Computed values

- initially bare Al(110), after adsorbing 2.2 N per nm², reaction NH3(g) → N(surface) + 3/2 H2(g), 0.90 nm² cell: rev-vdW-DF2//r²SCAN+rVV10 (remark: r2SCAN+rVV10 missed its lab check; a rebuilt layer, which a real surface needn't reach) avg. reaction energy, zero to current coverage -0.65 eV
- silicon (110) surface, fully hydrogen-terminated with one H per top Si atom, after adsorbing 2.4 HF per nm², reaction HF(g) → HF(surface, split or whole), A = 1.25 nm² per surface cell: r²SCAN+rVV10 (remark: this method missed its lab check on metals; a rebuilt layer, which a real surface needn't reach) avg. reaction energy, zero to current coverage -1.04 eV, ΔEr averaged over the coverage interval starting at 1.6 nm⁻² and ending at this coverage -1.12 eV
- aminated monoclinic HfO2(001), with 3.8 bridging NH2 and 3.8 bridging OH per nm², after adsorbing 7.6 HCl per nm², reaction HCl(g) → HCl(surface, split or whole), 1.05 nm² cell: HSE06//r²SCAN+rVV10 (remark: not checked against measurements; a rebuilt layer, which a real surface needn't reach; the starting surface has a lower form) avg. reaction energy, zero to current coverage -1.16 eV, ΔEr averaged over the coverage interval starting at 5.7 nm⁻² and ending at this coverage -1.07 eV
- bare Cu(100) following chlorine adsorption, 11.8 × 10¹⁴ cm⁻² Cl added, reaction HCl(g) → Cl(surface) + 1/2 H2(g), A = 1.01 nm² per surface cell: r²SCAN+rVV10 (remark: this method missed its lab check; a rebuilt layer, which a real surface needn't reach) avg. reaction energy, zero to current coverage -0.90 eV